Computed values

With r2SCAN meta-GGA, we obtain for F added to a threefold-coordinated Si atom (bonded to three C) near the 4H-SiC(11$\bar{2}$0)–SiO$_2$ interface (site 0.8 Å into 4H-SiC from slab interface 2) (remark: one site in one model; the site was built around H, so may be tight; a lower structure may be missing; not checked against measurements) a defect passivation energy (products minus reactants) for a molecular F$_2$ reservoir, with E$_F$ midway between the VBM and CBM of 4H-SiC of -5.23 eV and a passivation reaction energy (negative if exothermic) from HF, releasing 1/2 H2 (Fermi level at mid-gap of 4H-SiC) of -2.41 eV.
Calculations on a Ta atom (in C12H29N3Ta; bonded to 3 N, and to 2 Si and Ti of the surface) of reacted Ta(NtBu)(NEt2)3 (split into C12H29N3Ta (on Si and Ti) and C4H10N (on Si and Ti)) on clean C54 TiSi$_2$(001) surface (adsorbed at an areal density of 0.64/nm²) with r2SCAN on r2SCAN+rVV10 geometries (remark: the thin slab distorts; the surface is metastable, as it has a lower form; other products may be lower) yield a Ta Bader charge (ground state) of 1.87 e, a final-state partial charge on Ta from Bader analysis, including the charge of the core hole of 1.41 e and a Bader electron gain ΔN of the adsorbate in response to core ionization (overestimates the transferred charge) of 1.08.
Calculations on C on N's site in wurtzite AlN (space group P63mc) (charge +1, spin 1, about C1 symmetry, nucleus: N with 4 Al at 1.87 to 1.90 Å, 3.05 Å from the atom with the most spin) with HSE06 hybrid DFT yield a smallest-magnitude principal value of the ¹⁴N hyperfine tensor of 0.33 MHz, a ¹⁴N A-tensor eigenvalue of intermediate magnitude of 0.39 MHz, a largest-magnitude principal component of the nitrogen-14 hyperfine interaction of 5.52 MHz and a core contribution to A$_{iso}$(¹⁴N) of -1.59 MHz.
With r2SCAN+rVV10, we obtain for the etch step (*Si)2(*SiF)GeF + HF(g) → (*Si)(*SiF)GeF2 + *SiH (HF breaking the Ge-Si back bond; Ge in place of the reacting Si atom) on (2×1)-reconstructed Si(100) carrying one F on every dimer atom (surface area of 1.18 nm² per cell) a Ge-F separation at the saddle point (bond formed in the reaction) of 1.97 Å, a Si-H separation at the saddle point (bond formed in the reaction) of 1.88 Å, a F-H separation at the saddle point (bond broken in the reaction) of 1.11 Å, a Ge-Si separation at the saddle point (bond broken in the reaction) of 2.94 Å and a ν$_{imag}$ of the transition state (lower bound) of 660 cm^-1.
With RPBE//rev-vdW-DF2, we obtain for Al(N(CH3)2)2Cp adsorbed on Al/Ir-terminated IrAl(110) (remark: the same calculation in rev-vdW-DF2 missed its lab check) a ΔE$_f$ (reference: Al(N(CH$_3$)$_2$)2Cp gas) of -1.28 eV and an E$_f$ (vs. Al(s), CH$_4$(g), NH$_3$(g), H$_2$(g)) of 9.68 eV.
Calculations on the gas-phase reaction Sn(OiPr)2 → Sn(OiPr) + OiPr with PBE0-D3(BJ) yield a d(Sn-O) to the leaving ligand in the reactant of 1.986 Å, a summed Wiberg-Mayer bond order to the departing ligand of 0.81, a relaxed stretching force constant of the bond being broken of 282 N/m, a sum of Bader atomic charges over the leaving ligand in the reactant of -0.66 e and an electronic dissociation energy to unrelaxed fragments of 355 kJ/mol.
Calculations on the silyl-transfer reaction Al(CH$_3$)$_3$ + SiHCl$_3$ → Al(SiCl$_3$)(CH$_3$)$_2$ + CH$_4$ in the gas phase with CCSD(T)//ωB97X-D3(BJ) (remark: not checked against measurements) yield a molar reaction enthalpy Δ$_r$H at T = 298 K of -14.2 kJ/mol.
With binary-encounter-Bethe (BEB) theory on Hartree-Fock orbitals with an ωB97M-V threshold, we obtain for gaseous TaH4 (name: tantalum tetrahydride) (remark: not checked against measurements; Hartree-Fock's electronic state may differ from DFT's) a total ionisation cross section σ$_{ion}$ for 8 eV electrons of 0.00555 Å², a total ionisation cross section σ$_{ion}$ for 10 eV electrons of 0.207 Å², a total ionisation cross section σ$_{ion}$ for 12 eV electrons of 0.398 Å², a total ionisation cross section σ$_{ion}$ for 15 eV electrons of 1.60 Å², a total ionisation cross section σ$_{ion}$ for 20 eV electrons of 3.57 Å² and a total ionisation cross section σ$_{ion}$ for 30 eV electrons of 5.74 Å².
Calculations on the surface dissociation step SiClF$_3$* + * → SiClF$_2$* + F* on Ni/Si-terminated NiSi(111) with RPBE//rev-vdW-DF2 (remark: the saddle is mainly another motion than the bond's breaking; the reactant is unbound in this method, so this means little) yield a reaction barrier measured from the adsorbed reactant of 0.92 eV.
With HSE06 on r2SCAN geometries, we obtain for a Zn atom (bonded to 4 O; 3.15 Å from the defect) at an O vacancy holding two H (charge 0; as two H on metals; the missing O was bonded to 4 In; nearest metals In at 1.9 Å, In at 2.4 Å, In at 2.6 Å, In at 3.5 Å and In at 3.6 Å) in amorphous In-Ga-Zn oxide (In:Ga:Zn = 2:1:1) (remark: such values missed their lab check; a learned potential made the glass; includes a lasting rearrangement of the glass) a zinc-67 quadrupolar coupling C_Q of 23.4 MHz.
Calculations on the reaction O-H* + Si(OH)(OtBu)3 → O-Si(OtBu)3* + H2O (Si(OH)(OtBu)3 = tris(tert-butoxy)(hydroxy)silane) on OH-terminated amorphous SiO$_2$ (4.1 OH nm⁻²) (10 Pa gas pressure, 1.45 nm² cell) with transition-state theory on r2SCAN+rVV10 (remark: this method missed its lab check on sticking probabilities; one patch of a glass that a learned potential made; the slab has a lower form; with estimated vibrations) yield a log10 of the site-normalized net reaction rate in s⁻¹ at 150 °C, with competing channels neglected of -6.1, a log10 of the site-normalized net reaction rate in s⁻¹ at 250 °C, with competing channels neglected of -4.2, a log10 of the site-normalized net reaction rate in s⁻¹ at 350 °C, with competing channels neglected of -4.0 and a log10 of the site-normalized net reaction rate in s⁻¹ at 450 °C, with competing channels neglected of -3.9.
With r2SCAN meta-GGA, we obtain for ZrO$_2$ in the monoclinic P21/c phase (on a (111) polar-phase template at +2% epitaxial strain, each phase in its own minimum-energy orientation) (remark: not checked against measurements) a shortest pseudocubic lattice parameter of 4.986 Å, a median of the three pseudocubic lattice parameters of 5.151 Å and a longest pseudocubic lattice parameter of 5.352 Å.
With r2SCAN meta-GGA, we obtain for Na on Ti's site in anatase TiO2 (space group I41/amd) (remark: the spin is unsure) an unpaired electron number in the q = +3 state of 2, an unpaired electron number in the q = +2 state of 1, an unpaired electron number in the q = +1 state of 0.0, an unpaired electron number in the q = 0 state of 1, an unpaired electron number in the q = -1 state of 0.0 and an unpaired electron number in the q = -3 state of 0.0.
With ωB97M-V//ωB97X-D3(BJ), we obtain for the gas-phase dissociative ionization e⁻ + PH(iPr) → P(iPr)⁺ (rearranged) + H + 2 e⁻ (remark: not checked against measurements) a 0 K thermochemical limit for the reaction of 11.08 eV.
With transition-state theory on HSE06-D3(BJ)//r2SCAN+rVV10, we obtain for the reaction O-H* + AlMe3 → O-AlMe2* + CH4 (AlMe3 = trimethylaluminium) on OH-terminated amorphous HfO$_2$ (6.7 OH nm⁻²) (10 Pa gas pressure, 1.19 nm² cell) (remark: r2SCAN+rVV10 missed its lab check on sticking probabilities; one patch of a glass that a learned potential made) an Arrhenius activation energy of the reaction from the adsorbed state at 250 °C of 0.38 eV, a log10 of the rate constant from the adsorbed state in s⁻¹ at 250 °C of 9.5, a log10 of the reverse rate constant in s⁻¹ at 250 °C of -8.2 and a log10 of the reactive sticking probability at 250 °C of 0.0.
Calculations on the gas-phase dissociation Ru(dmae)2⁻ → Ru(dmae) + dmae⁻ (dmae: 2-dimethylaminoethoxo) with ωB97M-V//ωB97X-D3(BJ) (remark: not checked against measurements; a ground state's spin is unsure) yield a dissociation energy D_0 of 3.61 eV.